{"compound": "BaI2", "space_group": "P42/mnm", "method": "AFQMC on cohesion (against r2SCAN)", "auxiliary-field quantum Monte Carlo correction to the cohesive energy [eV per atom]": 0.04}
{"compound": "Au2GeSiP2", "space_group": "#1", "method": "AFQMC on cohesion (against r2SCAN+rVV10)", "auxiliary-field quantum Monte Carlo correction to the cohesive energy [eV per atom]": -0.19}
{"compound": "LiMgMoN3", "space_group": "#9", "method": "AFQMC on cohesion (against r2SCAN)", "auxiliary-field quantum Monte Carlo correction to the cohesive energy [eV per atom]": 0.07}
{"compound": "Al2ZrO5", "space_group": "#59", "method": "AFQMC on cohesion (against r2SCAN)", "auxiliary-field quantum Monte Carlo correction to the cohesive energy [eV per atom]": 0.02}
{"compound": "CdGaAsS", "space_group": "R3m", "method": "AFQMC on cohesion (against r2SCAN)", "auxiliary-field quantum Monte Carlo correction to the cohesive energy [eV per atom]": 0.07}
{"compound": "elpasolite Rb2NaAlF6", "space_group": "Fm-3m", "method": "AFQMC on cohesion (against r2SCAN)", "auxiliary-field quantum Monte Carlo correction to the cohesive energy [eV per atom]": 0.03}
{"compound": "wurtzite-derived BeCN2", "method": "AFQMC on cohesion (against r2SCAN)", "auxiliary-field quantum Monte Carlo correction to the cohesive energy [eV per atom]": -0.03}
{"compound": "CdZn3O4", "space_group": "#121", "method": "AFQMC on cohesion (against r2SCAN)", "auxiliary-field quantum Monte Carlo correction to the cohesive energy [eV per atom]": -0.02}
{"compound": "SrSiAs2", "space_group": "I-42d", "method": "AFQMC on cohesion (against r2SCAN)", "auxiliary-field quantum Monte Carlo correction to the cohesive energy [eV per atom]": -0.03}
{"compound": "YScO3", "space_group": "#161", "method": "AFQMC on cohesion (against r2SCAN)", "auxiliary-field quantum Monte Carlo correction to the cohesive energy [eV per atom]": 0.00}